DFT results

Task: estimate the r2SCAN+SOC result for CB electrons in YBO$_{2}$Se (space group Cmc2$_{1}$).
Answer: Seebeck coefficient at 300 K and a carrier concentration of 1e+18 cm⁻³ -600 uV/K, Seebeck coefficient at 300 K and a carrier concentration of 1e+19 cm⁻³ -402 uV/K, Seebeck coefficient at 300 K and a carrier concentration of 1e+20 cm⁻³ -210 uV/K and Seebeck coefficient at 300 K and a carrier concentration of 1e+21 cm⁻³ -66 uV/K

Task: estimate the r2SCAN+U result for CaMg$_{30}$VO$_{32}$ (calcium magnesium vanadium oxide) (space group P4/mmm) (600 K).
Answer: median MFP of heat-carrying phonons 73 nm, median speed of heat-carrying phonons 6.1 km s⁻¹ and median lifetime of heat-carrying phonons 12 ps

Task: estimate the DFT-r2SCAN result for RbMg(CO$_{3}$)F (space group P$\bar{6}$2m) (remark: signs depend on the cell's orientation).
Answer: electro-optic coefficient r$_{11}$ 1.05 pm/V

Q: What does HSE06+SOC give for Cu$_{2}$CdSiTeS$_{3}$ (space group Cm)?
A: The thermopower S (undoped, best-conducting direction, 900 K) is -334 uV/K, the thermoelectric power of the undoped crystal along its second-best conducting axis at 900 K is -716 uV/K and the Seebeck coefficient S of the undoped material at 900 K along the principal axis of lowest conductivity is -758 uV/K.

Task: estimate the DFT-r2SCAN result for Ba2CaB6O12 (space group R-3c).
Answer: E$_{form}$ -2.9 eV/atom

Task: estimate the r2SCAN+U and HSE06 result for Mn$_{2}$ZrGe$_{4}$O$_{12}$ (space group P4/nbm).
Answer: wavenumber of the most intense infrared band 743 cm-1, maximum IR mode intensity 3348 km/mol, total integrated IR intensity 13662 km/mol and maximum polar-mode LO frequency ω$_{LO}$ 865 cm-1

Q: What does DFT-r2SCAN give for MgGa2Te4 (space group I-42m)?
A: The ordinary index of refraction n$_{o}$ (E ⊥ c) is 2.869 and the n (E ∥ c) is 2.762.

Q: What does DFT-r2SCAN give for BaCaGe (space group Pnma) (at 300 K)?
A: The κ$_{L}$ ∥ a (within one 100 nm grain) is 0.82 W/m-K, the grain-interior phonon thermal conductivity parallel to b at 100 nm grain size is 1.1 W/m-K and the lattice thermal conductivity along the c axis within a single 100 nm grain is 0.96 W/m-K.

Task: estimate the DFT-r2SCAN result for Ga-jadeite (NaGaSi$_{2}$O$_{6}$).
Answer: phonon free energy at 50 K 89 meV atom⁻¹, phonon free energy at 100 K 88 meV atom⁻¹, phonon free energy at 200 K 82 meV atom⁻¹, phonon free energy at 298 K 69 meV atom⁻¹, phonon free energy at 600 K 0.0 meV atom⁻¹ and phonon free energy at 1000 K -144 meV atom⁻¹

Q: What does r2SCAN+rVV10 give for Cs$_{3}$InO$_{3}$ (cesium indium oxide) (space group P2$_{1}$/c) (300 K)?
A: The κ$_{L}$ ∥ a (within one 100 nm grain) is 0.63 W/m-K, the grain-interior phonon thermal conductivity parallel to b at 100 nm grain size is 0.63 W/m-K and the lattice thermal conductivity along the c axis within a single 100 nm grain is 0.69 W/m-K.

Task: estimate the DFT-r2SCAN result for RbC$_{4}$N$_{5}$ (space group P2$_{1}$/c).
Answer: static dielectric constant 4

Q: What does DFT-r2SCAN give for TmAsS (space group Pnma)?
A: The rate of change of the top mode's frequency with pressure is 4.6 cm-1/GPa, the Grüneisen constant of the highest-frequency vibration is 1.60, the minimum mode Grüneisen parameter for frequencies at or above 50 cm-1 is 1.1 and the bulk modulus is 95 GPa.